Computed values

crystal, symmetry, method, result, measured
CoPd5P, P4/mmm, r2SCAN, density ρ 10.09 g/cm^3; formation energy with respect to competing phases 16 meV per atom; atomisation energy per atom 4.39 eV per atom; total DOS at the Fermi energy 0.28 per eV per atom, -
EuMn2GeSi, I4mm, r2SCAN, density ρ 6.46 g/cm^3; formation energy with respect to competing phases 3 meV per atom; atomisation energy per atom 3.99 eV per atom; total DOS at the Fermi energy 0.46 per eV per atom, -
SbBO3, Pna2_1, LDA, density ρ 4.74 g/cm^3, -
Cu3AsS4, I-42m, r2SCAN, density ρ 4.51 g/cm^3; formation energy with respect to competing phases 22 meV per atom; atomisation energy per atom 3.58 eV per atom, density = 4.4 g/cm³ (luzonite)
BaZnSbF, P4/nmm, r2SCAN, density ρ 5.89 g/cm^3; formation energy with respect to competing phases -22 meV per atom; atomisation energy per atom 3.74 eV per atom, -
SiH3F3·H2O, P21, r²SCAN+D4, density ρ 1.70 g/cm^3, -
YRhIn5, P4/mmm, r2SCAN, density ρ 7.97 g/cm^3; formation energy with respect to competing phases -24 meV per atom; atomisation energy per atom 3.62 eV per atom; total DOS at the Fermi energy 0.30 per eV per atom, -
titanium tantalum carbide TiTa3C4, I4/mmm, r2SCAN, density ρ 12.19 g/cm^3; atomisation energy per atom 8.19 eV per atom; total DOS at the Fermi energy 0.30 per eV per atom, -
CsCo2F7, P2/c, r²SCAN+U, density ρ 4.29 g/cm^3; formation energy with respect to competing phases 16 meV per atom, -
CsGaSnTe4, I-4, r²SCAN+rVV10, density ρ 4.66 g/cm^3; formation energy with respect to competing phases 94 meV per atom; atomisation energy per atom 2.97 eV per atom, -
Ba2Zn3 intermetallic, Fdd2, r2SCAN, density ρ 5.36 g/cm^3; formation energy with respect to competing phases 76 meV per atom; atomisation energy per atom 1.84 eV per atom; total DOS at the Fermi energy 0.83 per eV per atom, -
lithium antimony hexafluoride (LiSbF6), R-3, r2SCAN, density ρ 3.96 g/cm^3; formation energy with respect to competing phases -151 meV per atom; atomisation energy per atom 3.92 eV per atom, -
ordered Sn0.5Ge0.5Se0.5S0.5, R3m, r2SCAN, density ρ 4.77 g/cm^3; formation energy with respect to competing phases 60 meV per atom; atomisation energy per atom 3.47 eV per atom, -
potassium iron oxide KFeO3, Pm-3m, r2SCAN, density ρ 4.32 g/cm^3; atomisation energy per atom 4.11 eV per atom; total DOS at the Fermi energy 0.31 per eV per atom, -
Mn2VO4, Fd-3m, r2SCAN, density ρ 4.80 g/cm^3; formation energy with respect to competing phases 63 meV per atom; atomisation energy per atom 5.43 eV per atom; total DOS at the Fermi energy 0.33 per eV per atom, -
sodium strontium iron arsenide Na3Sr3FeAs4, P6_3mc, r2SCAN, density ρ 3.82 g/cm^3; formation energy with respect to competing phases 4 meV per atom; atomisation energy per atom 3.18 eV per atom, -